CdAlSbTe (R3m), neutral Al vacancy by r2SCAN+rVV10 => change of the net moment by a vacancy 2.56 μB
Sr$_2$NiRh (R3m, no. 160), neutral strontium vacancy (V$_\text{Sr}$) by r²SCAN => change of the net moment by a vacancy 2.1 μB
PbTi$_2$O$_6$ (Pbcn, no. 60), neutral oxygen vacancy (V$_\text{O}$) by HSE06 => change of the net moment by a vacancy 0.00 μB
Rb$_6$AlSb$_3$ (P2$_1$/m, no. 11), neutral aluminum vacancy (V$_\text{Al}$) by r2SCAN+rVV10 => change of the net moment by a vacancy 0.00 μB
CuPdSe$_4$ (P2/c, no. 13), neutral selenium vacancy (V$_\text{Se}$) by r²SCAN => change of the net moment by a vacancy 0.00 μB
Ba2ScIrO6 (Fm-3m), neutral O vacancy by r²SCAN => change of the net moment by a vacancy 0.00 μB
AgCd$_2$GaTe$_4$ (I$\bar{4}$, no. 82), neutral cadmium vacancy (V$_\text{Cd}$) by r2SCAN+rVV10 => change of the net moment by a vacancy 0.00 μB
LiAgO (I4/mmm), neutral O vacancy by HSE06 => change of the net moment by a vacancy 0.00 μB
Ti$_8$ON$_7$ (Fm$\bar{3}$m, no. 225), neutral nitrogen vacancy (V$_\text{N}$) by r²SCAN => change of the net moment by a vacancy 0.00 μB
Sr$_2$RhZn (R3m, no. 160), neutral zinc vacancy (V$_\text{Zn}$) by r²SCAN => change of the net moment by a vacancy 0.03 μB
HfNbC$_2$ (R3m, no. 160), neutral carbon vacancy (V$_\text{C}$) by r²SCAN => change of the net moment by a vacancy 0.00 μB
Ba$_3$PtGa$_2$ (Pnma, no. 62), neutral gallium vacancy (V$_\text{Ga}$) by r²SCAN => change of the net moment by a vacancy 0.10 μB
In$_2$Ga$_4$O$_9$ (P$\bar{3}$c1, no. 165), neutral gallium vacancy (V$_\text{Ga}$) by r²SCAN => change of the net moment by a vacancy 1 μB
YZr$_2$N$_2$ (Immm, no. 71), neutral nitrogen vacancy (V$_\text{N}$) by r²SCAN => change of the net moment by a vacancy 0.00 μB
TlPm$_4$Te$_3$ (Cmmm, no. 65), neutral thallium vacancy (V$_\text{Tl}$) by r2SCAN+rVV10 (remark: 4f moments left out) => change of the net moment by a vacancy 0.00 μB
MgCdZn2Te4 (I-42m), neutral Cd vacancy by r2SCAN+rVV10 => change of the net moment by a vacancy 0.00 μB